Crystal; Space group; Theory; Remark; Relative energy E_rel (reference: P-31c ordering) [meV/atom]
LiCaAlF6; P312, no. 149; vdW-DF2; doubtful: it includes the strain energy of another functional's geometry; 1.337